Computed values

## vacancy-ordered double perovskite rubidium hafnium chloride, neutral hydrogen in an interstitial position, 36-atom cell, chemical potentials of the pure elements
MACE-MPA-0 (machine-learned potential) results
defect formation energy: 1.56 eV

## Cu2GeTe3 (P1), neutral Te-on-Ge antisite (site 1 of 4), 24-atom cell, from the pure elements
DFT (PBEsol) results
defect formation energy: 1.05 eV

## Li5PS (P4/mmm), neutral S vacancy, 56-atom cell, from the pure elements
MACE-MPA-0 (machine-learned potential) results
defect formation energy: 4.68 eV

## sodium strontium gallium fluoride (NaSrGaF₆) (P312), neutral oxygen in an interstitial position, 27-atom cell, chemical potentials of the pure elements
SevenNet-0+D3(BJ) (machine-learned potential) results
defect formation energy: 2.31 eV

## PdSnS (P213), neutral Sn vacancy, 24-atom cell, from the pure elements
DFT (LDA) results
remark: doubtful: it includes the strain energy of another functional's geometry
defect formation energy: 3.33 eV

## Ge₇S₃Se₄ (Cm), neutral germanium-site vacancy (site 5 of 7), 42-atom cell, chemical potentials of the pure elements
DFT (PBEsol) results
defect formation energy: 0.50 eV

## barium gold oxide (Ba₅Au₂O₈) (I4/mmm), neutral oxygen self-interstitial, 30-atom cell, chemical potentials of the pure elements
DFT (r2SCAN) results
defect formation energy: 0.67 eV

## TiSi₅C₆ (R3), neutral antisite carbon on the silicon sublattice (site 1 of 3), 48-atom cell, chemical potentials of the pure elements
DFT (LDA) results
remark: doubtful: it includes the strain energy of another functional's geometry
defect formation energy: 4.20 eV

## Pt-Cu compound Pt₅Cu₃ (R-3m), neutral copper-site vacancy, supercell size: 32 atoms, chemical potential limit: Cu-rich
AM05 results
remark: doubtful: it includes the strain energy of another functional's geometry
defect formation energy: 1.49 eV

## Zr-Ru-Rh compound Zr₄RuRh (P4/mmm), neutral antisite zirconium on the rhodium sublattice, 24-atom cell, chemical potentials of the pure elements
MS1 results
remark: doubtful: it includes the strain energy of another functional's geometry
defect formation energy: 2.67 eV

## AlGa₃P₃As (Pm), neutral antisite gallium on the phosphorus sublattice (next to 2 Al and 2 Ga), 32-atom cell, chemical potentials of the pure elements
PET-OMat-S (machine-learned potential) results
defect formation energy: 2.85 eV

## MoTaS₃Se (P-3m1), neutral antisite tantalum on the molybdenum sublattice, 36-atom cell, chemical potentials of the pure elements
hybrid DFT (HSE06) results
remark: doubtful: it includes the strain energy of another functional's geometry
defect formation energy: -0.93 eV

## titanium vanadium carbide (Ti₅VC₃) (Cmmm), neutral titanium-site vacancy (site 3 of 4), 36-atom cell, chemical potentials of the pure elements
PET-OMat-S (machine-learned potential) results
defect formation energy: 4.56 eV

## ruthenium monosulfide, neutral sulfur-site vacancy in a sheet, supercell size: 36 atoms, chemical potential limit: Ru-rich
DFT (r2SCAN) results
defect formation energy: 3.81 eV

## La-Rh-In compound La₃Rh₂In₃ (P31m), neutral antisite lanthanum on the indium sublattice, 24-atom cell, chemical potentials of the pure elements
hybrid DFT (HSE06) results
remark: doubtful: it includes the strain energy of another functional's geometry
defect formation energy: 0.70 eV

## Ba-Au-Zn-Ga compound Ba₂Au₄Zn₃Ga (P-4m2), neutral antisite gold on the zinc sublattice (5-fold site), 30-atom cell, chemical potentials of the pure elements
hybrid DFT (HSE06) results
remark: doubtful: it includes the strain energy of another functional's geometry
defect formation energy: 0.04 eV